Computed values

Crystal & Symmetry & Theory & Formation energy [eV per atom] \\
\hline
Be$_{5}$PoTe$_{4}$ & R3m & r²SCAN+rVV10 & -0.39 \\
LuRuB$_{2}$ & Pnma & r²SCAN & -0.70 \\
Gd$_{3}$RuO$_{7}$ & Cmc2$_{1}$ & r²SCAN & -2.96 \\
K$_{2}$SrBeI$_{4}$Br$_{2}$ & Cmc2$_{1}$ & r²SCAN & -1.60 \\